r2SCAN+rVV10 on rev-vdW-DF2 geometries predicts that an ordered monolayer of the phosphonic acid C18H39O3P (R-PO(OH)2 → RPO3H* + ½ H2, R = octadecyl) on clean Ni(111) (molecular coverage 3.85 nm⁻², 1 per periodic cell) (remark: not checked against measurements) has an average reaction energy per adsorbate (uncoated surface and gas as reference, negative = favourable) of -3.24 eV and a substrate workfunction (WF) before SAM deposition of 5.01 eV. BEEF-vdW on rev-vdW-DF2 geometries gives an ordered monolayer of the thiol C11H25NS (R-SH → RS* + ½ H2, R = 11-aminoundecyl) on clean Ir(111) (molecular coverage 4.49 nm⁻², 2 per periodic cell) (remark: not checked against measurements; a thicker slab probably binds a little more strongly) an average reaction energy per adsorbate (uncoated surface and gas as reference, negative = favourable) of -2.09 eV. r2SCAN+rVV10 on rev-vdW-DF2 geometries gives an ordered monolayer of the amine C12H27N (R-NH2 → RNH2*, R = dodecyl) on bare Ag(111) (3.97 molecules per nm², 2 per cell) (remark: not checked against measurements) an average reaction energy per adsorbate (uncoated surface and gas as reference, negative = favourable) of -1.53 eV and a substrate workfunction (WF) before SAM deposition of 4.55 eV. rev-vdW-DF2 gives an ordered monolayer of the carboxylic acid C8H8O2 (R-COOH → RCOO* + H*, R = benzyl, H* on a surface anion) on bare TiO₂(110) in the rutile structure (molecular coverage 2.61 nm⁻², 1 per periodic cell) (remark: not checked against measurements; sensitive to the slab's thickness) an average reaction energy per adsorbate (uncoated surface and gas as reference, negative = favourable) of -2.19 eV and an area-normalised energy of reaction between the uncoated substrate and the vapour (negative when exothermic) of -5.7 eV/nm². optB88-vdW on rev-vdW-DF2 geometries gives an ordered monolayer of the phosphonic acid C18H39O3P (R-PO(OH)2 → RPO3H* + H*, R = octadecyl, H* on a surface anion) on unmodified RuO₂ (110) surface (molecular coverage 2.55 nm⁻², 1 per periodic cell) (remark: not checked against measurements; r2SCAN+rVV10's magnetism here may be an artefact; without spin, though the layer may be magnetic) an average reaction energy per adsorbate (uncoated surface and gas as reference, negative = favourable) of -5.69 eV. optB88-vdW on rev-vdW-DF2 geometries gives an ordered monolayer of the alcohol C10H5F17O (R-OH → RO* + H*, R = 1H,1H,2H,2H-perfluorodecyl, H* on a surface anion) on bare m-ZrO₂(001) surface (molecular coverage 1.86 nm⁻², 1 per periodic cell) (remark: not checked against measurements; the surface may rebuild to a lower form; the reference surface relaxed to a lower form) an average reaction energy per adsorbate (uncoated surface and gas as reference, negative = favourable) of -3.39 eV. BEEF-vdW on rev-vdW-DF2 geometries predicts that an ordered monolayer of the phosphonic acid C10H6F17O3P (R-PO(OH)2 → RPO3H* + ½ H2, R = 1H,1H,2H,2H-perfluorodecyl) on clean Cu(110) (molecular coverage 2.79 nm⁻², 1 per periodic cell) (remark: not checked against measurements; a thicker slab binds a little more weakly) has an average reaction energy per adsorbate (uncoated surface and gas as reference, negative = favourable) of -2.24 eV.